formula	space group	system	method	remark	result
HfZr2S3Se3	P3m1	-	HSE06+D3(BJ)	-	elastic tensor component C<sub>13</sub> 12.29 GPa; elastic tensor component C<sub>33</sub> 58.18 GPa; elastic tensor component C<sub>44</sub> 17.55 GPa; Poisson's ratio (Voigt–Reuss–Hill average) 0.209
MoN<sub>2</sub>Zn	P6<sub>3</sub>/mmc	-0.75% biaxial strain in the (10-10) plane	DFT (LDA)	-	energy relative to the unstrained structure 1.917 meV atom⁻¹; mean in-plane normal stress in the tension-positive convention -4.364 GPa
PtGe	Imm2	-	DFT-r2SCAN	-	density of states within about 0.4 eV of the Fermi energy 0.418 states/eV per atom; largest normal-mode wavenumber at the simulation cell's Brillouin-zone center 271.1 cm-1
SnPt2S2Te4	C2/m	-	HSE06+D3(BJ)	-	density of states within about 0.4 eV of the Fermi energy 0.190 states/eV per atom
CuGaZn<sub>2</sub>	P4/mmm	-	r2SCAN+SOC	-	formation energy 0.02 eV per atom
Cd<sub>2</sub>HgTe<sub>4</sub>Zn	Pmm2	-	DFT-PBEsol	without LO-TO splitting	highest Γ-point phonon frequency 173 cm-1
CrSe<sub>8</sub>V<sub>3</sub>	P-3m1	-	rVV10	doubtful	atomic volume 20.8 Å³ per atom
GeBiTe3	R-3	-	rVV10	without LO-TO splitting	highest Γ-point phonon frequency 264 cm-1
MnFeSi4	P4/mmm	-	DFT-HSE06	-	atomic volume 12.4 Å³ per atom
CdCsKS<sub>2</sub>	P3m1	-	DFT-r2SCAN	-	directionally averaged hole effective mass (harmonic mean) 2.308 m_e
Ti2TaSn	Fm-3m	-	MACE-MPA-0 (machine-learned potential)	-	isotropic aggregate V<sub>P</sub> 4.868 km/s; v<sub>t</sub> (polycrystal) 2.426 km/s; θ<sub>D</sub> from elastic constants 314.8 K
C<sub>4</sub>NbV<sub>4</sub>	I4/m	-	DFT-PBEsol	-	density of states within about 0.2 eV of the Fermi energy 0.693 states/eV per atom